According to r2SCAN+rVV10, tetraisopropoxohafnium adsorbed on a full inhibitor layer of acetylacetone (enol) (bound by Hacac + NH2* → C5H7O2* + NH3; 3.4 per nm²) on non-crystalline Si₃N₄ with 4.3 surface NH₂ and 4.3 surface NH per square nanometer (1.16 nm² periodic slab model) (remark: crowded by its periodic images; one patch of a glass that a learned potential made; the slab has a lower form) has a shortest distance from the molecule's Hf to an inhibitor's O of 2.23 Å, a height of the precursor's Hf above the undisturbed layer's top heavy atom of 1.8 Å and a net Bader charge of the adsorbed molecule of -0.03 e. At the r2SCAN+rVV10 level, tetrakis(dimethylamido)hafnium adsorbed on a full inhibitor layer of acetic acid (bound by AcOH + OH* → C2H3O2* + H2O; 3.4 per nm²) on amorphous SiO₂ with 4.1 OH/nm² (1.45 nm² periodic slab model) (remark: one patch of a glass that a learned potential made; the slab has a lower form) shows a shortest distance from the molecule's Hf to an inhibitor's O of 2.35 Å, a height of the precursor's Hf above the undisturbed layer's top heavy atom of 0.1 Å and a net Bader charge of the adsorbed molecule of 0.06 e. According to r2SCAN+rVV10, tetrakis(dimethylamido)hafnium adsorbed on a full inhibitor layer of acetic acid (bound by AcOH + OH* → C2H3O2* + H2O; 5.4 per nm²) on amorphous Al₂O₃ with 7.2 OH/nm² (1.11 nm² periodic slab model) (remark: one patch of a glass that a learned potential made; the reference layer relaxed to a lower form; the slab has a lower form) has a shortest distance from the molecule's Hf to an inhibitor's O of 2.37 Å, a height of the precursor's Hf above the undisturbed layer's top heavy atom of 1.6 Å and a net Bader charge of the adsorbed molecule of 0.02 e. According to r2SCAN+rVV10, HfCl4 adsorbed on a full inhibitor layer of acetic acid (bound by AcOH + OH* → C2H3O2* + H2O; 5.7 per nm²) on native oxide of Co metal (wurtzite CoO(0001) model, 5.7 bridging OH groups per nm²) (1.40 nm² periodic slab model) has a shortest distance from the molecule's Hf to an inhibitor's O of 2.17 Å, a height of the precursor's Hf above the undisturbed layer's top heavy atom of 1.2 Å and a net Bader charge of the adsorbed molecule of -0.07 e. According to r2SCAN+rVV10, tetrakis(dimethylamido)hafnium adsorbed on a full inhibitor layer of benzaldehyde (bound by benzaldehyde → C7H5O* + ½ H2; 2.0 per nm²) on W (110), bare (1.48 nm² periodic slab model) has a shortest distance from the molecule's Hf to an inhibitor's O of 2.56 Å, a height of the precursor's Hf above the undisturbed layer's top heavy atom of 2.2 Å and a net Bader charge of the adsorbed molecule of 0.12 e. According to r2SCAN+rVV10, tetrakis(dimethylamido)hafnium adsorbed on a full inhibitor layer of ethanol (bound by EtOH + OH* → C2H5O* + H2O; 4.7 per nm²) on amorphous Ta₂O₅ with 4.7 OH/nm² (1.27 nm² periodic slab model) (remark: one patch of a glass that a learned potential made; the slab has a lower form) has a shortest distance from the molecule's Hf to an inhibitor's O of 2.24 Å, a shortest distance from the molecule's N to the surface's Ta of 2.25 Å, a height of the precursor's Hf above the undisturbed layer's top heavy atom of 0.3 Å and a net Bader charge of the adsorbed molecule of 0.12 e.